DFT results

r²SCAN run on AgAu₃Zn₂ (Cmmm) finished: avg. Bader vol. (Ag) = 15.5 Å^3, avg. Bader vol. (Au) = 19.8 Å^3, avg. Bader vol. (Zn) = 11.5 Å^3
r²SCAN+rVV10 run on Sn₆Se₅S (C2/m) finished: avg. Bader vol. (Sn) = 23.3 Å^3, avg. Bader vol. (Se) = 29.9 Å^3, avg. Bader vol. (S) = 27.1 Å^3
r²SCAN run on Na₃Cd₂PdO₆ (C2/m) finished: avg. Bader vol. (Na) = 8.0 Å^3, avg. Bader vol. (Cd) = 14.3 Å^3, avg. Bader vol. (Pd) = 10.9 Å^3, avg. Bader vol. (O) = 13.8 Å^3
r²SCAN run on La₆Au₅Ge (Immm) finished: avg. Bader vol. (La) = 22.9 Å^3, avg. Bader vol. (Au) = 30.8 Å^3, avg. Bader vol. (Ge) = 30.7 Å^3
r²SCAN+rVV10 run on C₁₁H₁₄N₄ (P-1) finished: avg. Bader vol. (C) = 9.6 Å^3, avg. Bader vol. (H) = 6.1 Å^3, avg. Bader vol. (N) = 13.2 Å^3
r²SCAN+U run on Ba₂CoTaO₆ (I4/mmm) finished: avg. Bader vol. (Ba) = 20.8 Å^3, avg. Bader vol. (Co) = 7.9 Å^3, avg. Bader vol. (Ta) = 8.9 Å^3, avg. Bader vol. (O) = 12.4 Å^3
r²SCAN+rVV10 run on AgHgBr₃ (Cmc2₁) finished: avg. Bader vol. (Ag) = 20.1 Å^3, avg. Bader vol. (Hg) = 24.7 Å^3, avg. Bader vol. (Br) = 33.6 Å^3
r²SCAN run on Y₈SiSe₄S₃ (R-3m) finished: avg. Bader vol. (Y) = 15.8 Å^3, avg. Bader vol. (Si) = 32.4 Å^3, avg. Bader vol. (Se) = 31.8 Å^3, avg. Bader vol. (S) = 27.7 Å^3
r²SCAN run on Ag₄Au₂Ga (Cmmm) finished: avg. Bader vol. (Ag) = 18.6 Å^3, avg. Bader vol. (Au) = 20.5 Å^3, avg. Bader vol. (Ga) = 13.2 Å^3
r²SCAN run on ZrCo4Ge6 (I-42m) finished: avg. Bader vol. (Zr) = 14.3 Å^3, avg. Bader vol. (Co) = 12.2 Å^3, avg. Bader vol. (Ge) = 16.4 Å^3
r²SCAN run on Ba₂RhPdIn₄ (Amm2) finished: avg. Bader vol. (Ba) = 28.0 Å^3, avg. Bader vol. (Rh) = 24.4 Å^3, avg. Bader vol. (Pd) = 24.4 Å^3, avg. Bader vol. (In) = 27.1 Å^3
r²SCAN run on YPtAg2 (I4/mmm) finished: avg. Bader vol. (Y) = 13.8 Å^3, avg. Bader vol. (Pt) = 23.9 Å^3, avg. Bader vol. (Ag) = 18.8 Å^3
r²SCAN run on MgPd4 (I4/m) finished: avg. Bader vol. (Mg) = 5.4 Å^3, avg. Bader vol. (Pd) = 17.6 Å^3
r²SCAN+rVV10 run on Tl2ZrS3 (P21/m) finished: avg. Bader vol. (Tl) = 28.9 Å^3, avg. Bader vol. (Zr) = 12.7 Å^3, avg. Bader vol. (S) = 27.1 Å^3
r²SCAN run on Y₆MgRh₂ (Immm) finished: avg. Bader vol. (Y) = 22.9 Å^3, avg. Bader vol. (Mg) = 33.9 Å^3, avg. Bader vol. (Rh) = 33.7 Å^3
r²SCAN run on Mg₃Rh₅B₂ (P4/mbm) finished: avg. Bader vol. (Mg) = 5.3 Å^3, avg. Bader vol. (Rh) = 20.0 Å^3, avg. Bader vol. (B) = 7.2 Å^3
r²SCAN+rVV10 run on La₂BeSb₄ (P-4m2) finished: avg. Bader vol. (La) = 22.8 Å^3, avg. Bader vol. (Be) = 4.2 Å^3, avg. Bader vol. (Sb) = 35.1 Å^3
r²SCAN+rVV10 run on Ag₃InCl₇ (Cm) finished: avg. Bader vol. (Ag) = 20.0 Å^3, avg. Bader vol. (In) = 13.9 Å^3, avg. Bader vol. (Cl) = 28.3 Å^3
r²SCAN run on BaMg3SiN4 (I41/a) finished: avg. Bader vol. (Ba) = 22.1 Å^3, avg. Bader vol. (Mg) = 5.3 Å^3, avg. Bader vol. (Si) = 3.6 Å^3, avg. Bader vol. (N) = 18.9 Å^3
r²SCAN run on TiMnSi₄ (P2) finished: avg. Bader vol. (Ti) = 9.3 Å^3, avg. Bader vol. (Mn) = 11.0 Å^3, avg. Bader vol. (Si) = 14.4 Å^3
r²SCAN+rVV10 run on C₆H₁₀HgO₂ (P2₁/c) finished: avg. Bader vol. (Hg) = 24.8 Å^3, avg. Bader vol. (H) = 6.6 Å^3, avg. Bader vol. (C) = 9.1 Å^3, avg. Bader vol. (O) = 16.8 Å^3
r²SCAN+rVV10 run on TlAg₂TcBr₈ (P-1) finished: avg. Bader vol. (Tl) = 25.4 Å^3, avg. Bader vol. (Ag) = 21.7 Å^3, avg. Bader vol. (Tc) = 13.9 Å^3, avg. Bader vol. (Br) = 32.2 Å^3
r²SCAN run on magnesium carbodiimide (P6₃/mmc) finished: avg. Bader vol. (Mg) = 5.0 Å^3, avg. Bader vol. (C) = 6.0 Å^3, avg. Bader vol. (N) = 16.2 Å^3
r²SCAN run on Ce₂CoTiS₅ (Cmc2₁) finished: avg. Bader vol. (Ce) = 19.4 Å^3, avg. Bader vol. (Co) = 11.9 Å^3, avg. Bader vol. (Ti) = 10.2 Å^3, avg. Bader vol. (S) = 23.9 Å^3